Computed values

Within ωB97X-D3(BJ), the protonolysis reaction NiClI(g) + HI(g) → NiI$_2$(g) + HCl(g) is found to have a Ni-I distance (new bond in the first product) of 2.38 Å, a Ni-I Mayer bond order (new bond in the first product) of 1.29, a Hirshfeld charge on the Ni in the first product of 0.27 e, a H-Cl distance (new bond in the second product) of 1.28 Å and a H-Cl Mayer bond order (new bond in the second product) of 0.99.